Computed values

Crystal & Symmetry & Case & experiment & Functional & Remark & Result \\
\hline
In$_{2}$IBr & C2/m, monoclinic & - & - & DFT-PBEsol & - & avg. distance from Br to its 3 NNs 3.009 Å \\
HfRuIrAl & F-43m & +2% uniaxial strain along [111] & - & DFT (LDA) & - & strain-induced change in total energy 5.509 meV per atom; σ (uniaxial, tension positive) 5.979 GPa \\
Cs3RbAs4H4 & P1 & - & - & DFT-r2SCAN & - & formation energy from the elements -0.4 eV atom⁻¹ \\
Y$_{2}$SSe$_{2}$ & Immm, orthorhombic & - & - & DFT-r2SCAN & - & hole effective mass (harmonic mean over directions) 0.445 m0; polycrystalline shear modulus in the Voigt-Reuss-Hill approximation 27.84 GPa; Hill Young's modulus E$_{H}$ 70.33 GPa; Poisson's ratio (Voigt–Reuss–Hill average) 0.263; longitudinal wave velocity of the polycrystalline aggregate 4.447 km s⁻¹ \\
Ti$_{3}$Pd$_{5}$ & P4/mmm, tetragonal & +1.5% biaxial strain in the (001) plane & - & MACE-MPA-0 (machine-learned potential) & - & strain-induced change in total energy 4.853 meV per atom; ⟨σ$_{∥}$⟩ (tension positive) 3.260 GPa \\
WMo$_{2}$ & P4/nmm, tetragonal & - & - & DFT-PBEsol & - & electron-phonon resistivity at 300 K 6 μΩ-cm \\
AuInSn & Ima2 & - & - & r²SCAN+rVV10 & - & DOS within ~0.2 eV of E$_{F}$ 0.400 states/eV per atom \\
Cu$_{2}$GeSeTe$_{2}$ & Cmc2$_{1}$, orthorhombic & - & - & DFT-PBEsol & - & formation energy from the elements -0.1 eV atom⁻¹ \\
SrGaSb & P3m1, trigonal & - & - & DFT-PBEsol & - & polycrystalline shear modulus in the Voigt-Reuss-Hill approximation 20.23 GPa; Hill Young's modulus E$_{H}$ 52.06 GPa; second-order elastic constant C$_{11}$ 75.55 GPa; second-order elastic constant C$_{12}$ 27.01 GPa; second-order elastic constant C$_{13}$ 30.48 GPa \\
Na2PtI6 & R-3 & +3% uniaxial strain along [11-20], other dimensions held & - & r²SCAN+D3(BJ) & - & lowest optical-branch frequency at the BZ center (negative for an imaginary mode) 32.57 cm-1 \\
Ga$_{3}$BN$_{2}$P$_{2}$ & Pm, monoclinic & - & - & DFT-PBEsol & - & formation energy from the elements -0.3 eV atom⁻¹ \\
Ti$_{6}$PtAu & Pm-3, cubic & - & - & LDA+SOC & - & DOS within ~0.2 eV of E$_{F}$ 1.175 states/eV per atom \\
ZrTiTe$_{4}$ & C2/m, monoclinic & +2.4% uniaxial strain along [100] & - & LDA (VWN) & - & DOS within ~0.2 eV of E$_{F}$ 0.426 states/eV per atom \\
MgGaAlSeS$_{2}$Te & P1, triclinic & +1.6% biaxial strain in the (001) plane & - & HSE12 & - & cell volume per atom 26 A^3/atom \\
SrBe$_{2}$N$_{2}$ & I4/mcm, tetragonal & - & - & DFT-HSE06 & - & theoretical lowest direct bandgap 3.179 eV \\
silver aluminium sulfide & P6$_{3}$/mmc, hexagonal & - & - & r²SCAN+D4 & - & formation energy from the elements -0.9 eV atom⁻¹ \\
Mg$_{2}$CdHgTe$_{4}$ & I-4, tetragonal & - & - & DFT-HSE06 & without LO-TO splitting & top zone-centre optical mode 255 cm-1 \\
AgO$_{2}$ & Immm, orthorhombic & on the lattice of LiO2 & - & DFT-HSE06 & - & theoretical bandgap energy 0.0 eV \\
FrBe$_{2}$BO$_{3}$F$_{2}$ & R32, rhombohedral & -1% biaxial strain in the (0001) plane & - & BEEF-vdW & - & theoretical lowest direct bandgap 5.452 eV \\
Sc$_{2}$SbS & R3m, rhombohedral & - & - & PBEsol+SOC & - & DOS within ~0.2 eV of E$_{F}$ 0.660 states/eV per atom; Fermi velocity averaged over the Fermi surface 2.840 10⁵ m/s \\
BeAg2TiS4 & I-42m & - & - & DFT-HSE06 & - & formation energy from the elements -0.8 eV atom⁻¹ \\
Cd$_{2}$SnGeP$_{4}$ & I-4, tetragonal & +2.4% biaxial strain in the (100) plane & - & DFT-PBEsol & without LO-TO splitting & top zone-centre optical mode 349 cm-1 \\
ZnTl2SnAs4 & I-42m & on the lattice of ZnTl2SnP4 & - & DFT-r2SCAN & - & theoretical bandgap energy 0.0 eV \\
BaScCu$_{2}$Ge$_{2}$ & P-3m1, trigonal & - & - & DFT (LDA) & - & DOS within ~0.2 eV of E$_{F}$ 0.411 states/eV per atom \\
BaLaPt$_{4}$ & F-43m, cubic & - & - & MS-B86bl & - & cell volume per atom 20 A^3/atom \\
Cu2SnGeO6 & Pmm2 & - & - & DFT (LDA) & not the ground state & theoretical bandgap energy 0.0 eV \\
dicesium zinc tetrachloride & I4/mmm, tetragonal & - & Cs2ZnCl4 (Pnma): refractive index 1.6 (at 589 nm, greatest principal value) & r²SCAN+D3(BJ)-ATM & - & lowest optical-branch frequency at the BZ center (negative for an imaginary mode) 16.75 cm-1; average ε$_{∞}$ 2.869; directionally averaged long-wavelength refractive index 1.694; optical birefringence (extraordinary minus ordinary) -0.038 \\
2H-YCuO$_{2}$ & P6$_{3}$/mmc, hexagonal & - & - & DFT-PBEsol & - & cell volume per atom 15 A^3/atom \\
MgAs$_{2}$ & I4$_{1}$22, tetragonal & - & - & DFT-r2SCAN & - & cell volume per atom 24 A^3/atom \\
C11b Cr$_{2}$Al & I4/mmm, tetragonal & +0.8% biaxial strain in the (110) plane & - & DFT-HSE06 & - & theoretical bandgap energy 0.0 eV \\
HfZrTiTe$_{6}$ & P312, trigonal & - & - & r²SCAN+D3(BJ) & - & cell volume per atom 30 A^3/atom \\
KTlCu$_{4}$Nb$_{2}$S$_{8}$ & Pm, monoclinic & -2% biaxial strain in the (100) plane & - & DFT-PBEsol & without LO-TO splitting & top zone-centre optical mode 449 cm-1 \\